Calculated properties

| formula | space group | case | theory | remark | result |
|---|---|---|---|---|---|
| Cd₃MgS₃Te | R3m, #160 | - | HSE06 | - | computed E_g (direct) 1.995 eV |
| ScPdSi | P6̄2m, #189 | - | vdW-DF3-opt2 | - | near-Fermi-level density of states (DOS, window half-width ≈ 0.2 eV) 0.570 states/eV per atom |
| SnSi₃ | Pmmn, #59 | - | SCAN0 | - | atomic volume 22.9 Å³ per atom |
| CdCuOS | P4/nmm, #129 | (100)-plane biaxial strain: -1.5% | SevenNet-0 (machine-learned potential) | - | E_strain 2.300 meV atom⁻¹; mean in-plane stress σ_∥ (positive = tensile) -1.506 GPa |
| CdZn2S3 | Cmc21 | - | r²SCAN | without LO-TO splitting | highest-frequency Γ mode without LO–TO splitting 332 cm^-1 |
| Zr3NiO | Cmcm | +1% biaxial strain in the (001) plane | r²SCAN | - | near-Fermi-level density of states (DOS, window half-width ≈ 0.2 eV) 0.682 states/eV per atom; E_strain 3.038 meV atom⁻¹; mean in-plane stress σ_∥ (positive = tensile) 3.006 GPa |
| Zr2BiSb | R3m | - | AM05 | - | computed bandgap 0.00 eV |
| KAgZn₃S₂O₂ | Cm, #8 | - | SOGGA | - | electron band mass 0.18 m0 |
| TaN | Pm-3m | - | AM05 | - | near-Fermi-level density of states (DOS, window half-width ≈ 0.4 eV) 0.656 states/eV per atom |
| Co₅As | Cmmm, #65 | - | r²SCAN | doubtful; without LO-TO splitting | highest-frequency Γ mode without LO–TO splitting 272 cm^-1 |
| RbNaBr₂ | R3̄m, #166 | - | LDA | - | bulk modulus B 22 GPa |
| K3InBr4 | I4/mmm | +3.6% biaxial strain in the (001) plane, other dimensions held | PBEsol | - | E_strain 10.89 meV atom⁻¹; mean in-plane stress σ_∥ (positive = tensile) 1.237 GPa |
| Sc₂HfCu | P4/mmm, #123 | uniaxial strain ∥ [001]: -1% | r²SCAN | - | unit cell dimension a 3.175 angstrom; cell parameter along the c axis 7.942 angstrom; mass per unit volume 6.886 g cm⁻³; ⟨d_NN⟩ 2.902 angstrom; minimum first-shell coordination distance d_min of Sc 2.811 angstrom; longest Sc–neighbour distance in the first coordination sphere 3.384 angstrom |
| K₃Cu₃As₂ | R3̄m, #166 | - | B3LYP | - | computed bandgap 2.59 eV |
| Ta₄SbC₂As | P6̄m2, #187 | - | PBEsol | - | atomic volume 14.7 Å³ per atom |
| Nb2CrCu | Fm-3m | - | PBEsol | doubtful | average Fermi velocity 3.459 10⁵ m/s |
| hexagonal gadolinium oxide | P3̄m1, #164 | (101̄0)-plane biaxial strain: -3.6% | HISS | - | softest optical mode frequency at q = 0 (negative if unstable) 114.0 cm^-1 |
| Sn₂GeSi | Pmm2, #25 | (001)-plane biaxial strain: +0.75% | PET-OMat-S (machine-learned potential) | - | atomic volume 29.1 Å³ per atom |
| Li₂Sc₂STe₃ | C2, #5 | - | MACE-MPA-0 (machine-learned potential) | - | bulk modulus B 21 GPa |
| BaCu₂O₄ | I4₁/a, #88 | - | AM05 | - | enthalpy of formation -1.23 eV/atom |
| SrIrRhO₆ | P312, #149 | - | MACE-MPA-0 (machine-learned potential) | - | Hill shear modulus 30.35 GPa; polycrystalline Young's modulus (Hill) 80.84 GPa; elastic stiffness coefficient c11 160.5 GPa; elastic stiffness coefficient c12 83.14 GPa; elastic stiffness coefficient c13 51.47 GPa; elastic stiffness coefficient c33 84.28 GPa |
| RhNiSb | P4/nmm, #129 | - | PBEsol | - | softest optical mode frequency at q = 0 (negative if unstable) 79.53 cm^-1; basal-plane ρ_e-ph at 300 K 12.53 μΩ·cm; phonon-induced electrical resistivity in the c direction at 300 K 16.36 μΩ·cm; electron-phonon coupling constant λ 0.111; conduction-electron mean free path at 300 K 23.32 nm |
| ScTiCu₄GaAl | P4/mmm, #123 | - | r²SCAN | - | basal-plane ρ_e-ph at 300 K 15.24 μΩ·cm; phonon-induced electrical resistivity in the c direction at 300 K 15.08 μΩ·cm; electron-phonon coupling constant λ 0.226; conduction-electron mean free path at 300 K 11.45 nm |
| HfCuNi | I4mm, #107 | at the lattice parameters of HfPdNi | PBEsol | - | ρλ figure of merit for basal-plane transport 12.77 10⁻¹⁶ Ω m²; ρλ along the c-axis 16.24 10⁻¹⁶ Ω m² |